First-principles data

r2SCAN with HSE06 band edges predicts that RhSi on GaP(001) (remark: this method failed a lab check: a barrier's change between two contacts on one III–V crystal; this method failed a lab check: a barrier's change between two nitrides or other such compounds on Si or Ge) has an n-SBH of 1.32 eV and a p-SBH of 0.917 eV. r2SCAN+rVV10 predicts that Fm-3m CaF2(110) on Pnma SrV2O6(101), fit 2 has a separation work of 0.887 J/m^2, a minimum atom–atom distance between film and substrate of 2.20 Å and a dipole-induced potential shift at the interface of -1.32 eV. r2SCAN+rVV10 predicts that R-3m Sr2NBr(10-14) on P4mm BaTiO3(210) has a separation work of 2.19 J/m^2, a minimum atom–atom distance between film and substrate of 1.86 Å and a dipole-induced potential shift at the interface of -1.33 eV. r2SCAN predicts that Ta2Si [P63/mmc] has a strain ε of the best symmetry-retaining coincidence lattice with ZnO(0001) of 4.7 %, an area of the smallest interface cell matching the ZnO(0001) substrate to within 2% of 118 Å², an in-plane strain for the best simple symmetry-conserving match to (0001)-oriented ZnO of 10.1 % and a misfit strain for the best simple lattice match to ZnO(0001) of 10.1 %. a learned potential, on a structure that the potential relaxed and DFT didn't gives Ca2HfGeO6 [P21/c] a V_MLIP (MLIP-relaxed geometry, not DFT-relaxed) of 11.42 A^3/atom, a MLIP formation energy (MLIP-relaxed structure, no DFT relaxation) of -3.192 eV atom⁻¹ and a ML-potential decomposition energy (negative if stable, structure relaxed by the potential and not by DFT) of 34 meV per atom. r2SCAN with HSE06 band edges predicts that Pd on a Si(110) substrate has an n-SBH of 0.584 eV and a p-SBH of 0.535 eV. In experiments on Pd on Si, the Schottky barrier for electrons is 0.71 eV ((111) face, n-type, not corrected for image-force lowering, internal photoemission yield) and the Schottky barrier for holes is 0.488 eV (p-type, I-V). r2SCAN+rVV10 predicts that cubic InAs(111)A grown on α-Zn2SiO4(21-31) has a separation work of 0.928 J/m^2, a minimum atom–atom distance between film and substrate of 2.16 Å and a dipole-induced potential shift at the interface of -0.620 eV. r2SCAN+rVV10 with HSE06 band edges gives a film of cubic PbSe(100) on orthorhombic InI(010) a band offset VBM(PbSe) − VBM(InI) of 0.113 eV and a band offset CBM(PbSe) − CBM(InI) of -0.992 eV. r2SCAN with HSE06 band edges gives Mg3Pt deposited on amorphous HfO2 (remark: a learned potential made the glass; doubtful) a p-SBH of 4.56 eV. r2SCAN gives Ca4PbTi3O12 [P21] a shear modulus G of 83 GPa and a Young modulus of 211 GPa. r2SCAN gives LiPaN2 [P2/m] an exothermicity of the reaction with Mg(s) of 0.00 eV per Mg atom and a first-step mass gain due to Mg uptake of 1367.1 %. r2SCAN predicts that ordered Hf0.2Zr0.8Ta0.4Nb0.6Al6 [I4mm] has an energy liberated by reaction with solid Al of 0.00 eV per Al atom and a first-step mass gain due to Al uptake of 0.0 %. r2SCAN+rVV10 predicts that cubic TiN(100) grown on orthorhombic AlGaN2(010) [wurtzite (10-10)] has a minimum atom–atom distance between film and substrate of 2.14 Å and a dipole-induced potential shift at the interface of -1.33 eV. r2SCAN+rVV10 with HSE06 band edges gives a film of cubic LiCl(100) on anti-K2NiF4-type Ca4P2O(001) a band offset VBM(LiCl) − VBM(Ca4P2O) of -3.47 eV and a band offset CBM(LiCl) − CBM(Ca4P2O) of 2.39 eV. r2SCAN+rVV10 with HSE06 band edges predicts that a film of monoclinic Sc2Si2O7(010) on cubic CdTe(110) has a band offset VBM(Sc2Si2O7) − VBM(CdTe) of -3.42 eV and a band offset CBM(Sc2Si2O7) − CBM(CdTe) of 1.67 eV. r2SCAN predicts that V5B6 [Cmmm] (partner: Cu(111), face: (0 1 0)) has a r2SCAN work of adhesion to Cu(111) of 3.27 J/m^2 and a r2SCAN wetting ratio with Cu(111) of 1.04. r2SCAN gives normal spinel Mg2SnO4 a volume of 11.2 A^3/atom. r2SCAN+rVV10 predicts that P63/mmc TaS2(0001) on I4/mmm ZrAl3(001) has a separation work of 1.81 J/m^2, a minimum atom–atom distance between film and substrate of 2.57 Å and a contact potential difference of 1.84 eV. a dielectric-dependent hybrid + SOC gives the interface of NaTa0.5Sb0.5O3 with PbTiO3 grown on GdScO3(001) (remark: this method failed a lab check: barrier for electrons) a band offset CBM(PbTiO3) − CBM(NaTa0.5Sb0.5O3) of -0.888 eV. r2SCAN predicts that Re3Ti deposited on amorphous ZrO2 (remark: a learned potential made the glass) has a work function Φ of the detached electrode of 3.84 eV and a work of separation W_sep without relaxation of 3.64 J/m^2. r2SCAN+rVV10 with HSE06 band edges predicts that the NiAl(110)/corundum-structured Al2O3(11−20) interface has an n-SBH of 3.33 eV. r2SCAN+rVV10 predicts that orthorhombic YF3(101) grown on monoclinic BiO2(111) has a separation work of 0.894 J/m^2, a minimum atom–atom distance between film and substrate of 2.20 Å and a dipole-induced potential shift at the interface of -0.0836 eV. r2SCAN gives Eu on a GaP(001) substrate a specific interfacial energy of -2.84 J/m^2. r2SCAN+rVV10 predicts that cubic ZnS(110) grown on rhombohedral SbI3(01-12), fit 3 has a separation work of 0.200 J/m^2, a minimum atom–atom distance between film and substrate of 2.79 Å and a dipole-induced potential shift at the interface of 0.297 eV. r2SCAN+rVV10 predicts that Pm-3m SrMg(110) on C2/c GdNbO4(110) has a minimum atom–atom distance between film and substrate of 2.41 Å and a dipole-induced potential shift at the interface of 1.56 eV. r2SCAN+rVV10 with HSE06 band edges gives cubic ZrRu(111)/monoclinic NdS2(011) (remark: this method failed a lab check: a barrier's change between two metals on one substrate; 4f levels left out) an n-SBH of -0.218 eV and a p-SBH of 1.24 eV. r2SCAN+rVV10 predicts that two-layer YTe3 (remark: this method failed a lab check: work of separation) has an interfacial work of separation of 0.375 J/m^2. r2SCAN+rVV10 gives P63/mmc InSe(0001) on P-3m1 La2O3(01-11), fit 2 a separation work of 0.358 J/m^2, a minimum atom–atom distance between film and substrate of 3.07 Å and a dipole-induced potential shift at the interface of 0.303 eV. r2SCAN predicts that trigonal Ti2C [R-3m] has a shear modulus G of 69 GPa and a Young modulus of 179 GPa. r2SCAN+rVV10 with HSE06 band edges predicts that tetragonal ZrAl3(001)/cubic In2O3(110) (remark: this method failed a lab check: a barrier's change between two metals on one substrate) has an n-SBH of -0.601 eV and a p-SBH of 3.20 eV. HSE06 + SOC gives the interface of InP with CdS grown on InP(110) a band offset VBM(InP) − VBM(CdS) of 0.909 eV, a calculated band gap of InP of 1.38 eV and a calculated band gap of CdS of 2.09 eV. Experiment gives the interface of InP with CdS a valence band offset of 0.77 eV (in size, (100) face, crystalline CdS on InP(100), photoemission). HSE06 + SOC gives the interface of InAs0.3125P0.6875 with Ge0.875Sn0.125 grown on In0.8125Ga0.1875P(110) (remark: this method failed a lab check: barrier for electrons) a band offset CBM(Ge0.875Sn0.125) − CBM(InAs0.3125P0.6875) of -0.168 eV.